AgGa₂In₆ in C2/m, no. 12; r²SCAN; mean Bader basin volume (Ag) 22.2 Å³; mean Bader basin volume (In) 25.4 Å³; mean Bader basin volume (Ga) 20.6 Å³
C9H4FeN2O4 in P21/c; r2SCAN+rVV10; distance to the next valence band of its spin 0.00 eV
KLa(SO4)2·H2O in P3221; r2SCAN shifted to the HSE06 gap; refractive index at long wavelengths 1.57; electronic permittivity 2.45; refractive index at 589 nm 1.58; birefringence at long wavelengths 0.034; birefringence at 589 nm 0.035; Abbe number 87; vs lab value: KLa(SO4)2(H2O) (P21/c): refractive index = 1.584 (single crystal, at 591 nm, middle principal value, 298 K)
Mn₃O₂₄P₆Sb₂V in R3, no. 146; HSE; calculated least direct gap 1.77 eV; calculated band gap with spin-orbit coupling 1.72 eV
Pd3In2 in P63/mmc; r²SCAN; mean Bader basin volume (Pd) 18.1 Å³; mean Bader basin volume (In) 19.4 Å³
GeRh₅Sn₂ in Pbam, no. 55; r²SCAN; permittivity at 633 nm (ε1) -3.6; permittivity at 633 nm (ε2) 25
C₆H₉IS₃ in P1̄, no. 2; r2SCAN+rVV10; field gradient Vzz (I) -2.79 ×10²¹ V/m²; field gradient's asymmetry (I) 0.36; quadrupole coupling size (I) 46.5 MHz; highest NQR line (I) 13.6 MHz
CaCoMg₁₄O₁₆ in Pmmm, no. 47; r2SCAN+U; elastic constant (C11) 295 GPa; elastic constant (C12) 93.4 GPa; elastic constant (C13) 93.1 GPa; elastic constant (C22) 303 GPa; elastic constant (C23) 98.0 GPa; elastic constant (C33) 298 GPa